crystal & symmetry & system & functional & remark & surface energy [J/m2] \\
\hline
Ga$_2$In$_2$K (100) & I4/mmm & 6.9 Å slab & DFT-PBEsol & - & 0.58 \\
AlGaNAs (11$\bar{2}$0) & P3m1 & 7.0 Å slab & DFT (LDA) & doubtful: it includes the strain energy of another functional's geometry & 0.22 \\
Mo$_2$W (001) & Fmmm & 13.3 Å slab & optB86b-vdW & doubtful: it includes the strain energy of another functional's geometry & 3.20 \\
Co2NiSi6 & Immm & (100) surface, 3.8 Å film & DFT-PBE & - & 1.52 \\